First-principles data

When an ordered alloy with Zn on 1 of 8 Al sites in AlN (P63mc) (wurtzite structure, neutral Al7ZnN8 cell of symmetry P3m1, in shear on (10-10) along [-12-10], other stresses relaxed) is calculated with RPBE (remark: the magnetic moment jumps along the path), the true shear stress at a shear strain of 1.4% is 1.22 GPa, the true shear stress at a shear strain of 3.5% is 3.03 GPa, the true shear stress at a shear strain of 7% is 5.99 GPa, the true shear stress at a shear strain of 10.5% is 8.69 GPa, the true shear stress at a shear strain of 14% is 11.4 GPa and the true shear stress at a shear strain of 17.5% is 13.6 GPa.